First-principles data

Y3NiBS7 [P63] was studied in r2SCAN, where its bulk modulus B equals 74 GPa.
Within r2SCAN, CuY₃O₅ [P2₁/m, no. 11] is found to have a volume of 14.8 Å^3/atom.
Mn₃Cr₂H₅ [P4/m, no. 83] was studied in r2SCAN, where its largest atomic magnetic moment equals 2.56 μ_B, its saturation magnetic polarisation Js equals 0.00 T and its absolute DOS spin polarization at EF equals 0.00 %.
Within r2SCAN, the (013) surface of TcNi2B2 [Pmmn] (no spin) is found to have a work function Φ of 5.03 eV.